{"formula": "bare Pd(111)", "case": "surface Pd atom (bonded to 9 Pd, and to 2 C of the adsorbate; 0.1 Å above the adsorbate-free surface's top heavy atom; one of 2 alike) beside intact adsorbed aniline, coverage 0.95 per nm²", "xc": "PBEsol ΔSCF on r2SCAN+rVV10 geometries", "remark": "its lab check passed, but had no case like this", "BE(Pd 3d5/2) relative to the Fermi edge with single-line experimental calibration [eV]": 335.63, "Pd 3d5/2 CLS relative to the substrate component [eV]": 0.55}